* Cr3InTe3 in P63/m: r²SCAN shifted to the HSE06 gap long-wavelength refractive index 3.64, high-frequency dielectric constant 13.3, n(589 nm) 3.47, long-wavelength birefringence 0.170, birefringence at a wavelength of 589 nm 0.019, direct optical absorption onset E_onset at 1 μm⁻¹ 1.10 eV